{"compound": "amorphous InGaZnO4", "system": "Ga atom (bonded to 5 O; 2.33 Å from the defect) at interstitial H (charge -1; as a hydroxyl; nearest metals Zn at 2.3 Å, Ga at 2.3 Å, In at 2.6 Å, Ga at 2.7 Å and Ga at 3.2 Å)", "method": "HSE06 on r²SCAN geometries", "remark": "such values missed their lab check; a learned potential made the glass; it may ionize in a larger cell; metals trap two of the electrons, and in HSE06 such forms are almost never as stable as charge +1; includes a lasting rearrangement of the glass; the sign means little, as η is near 1", "quadrupole coupling C_Q of ⁷¹Ga [MHz]": -16.3}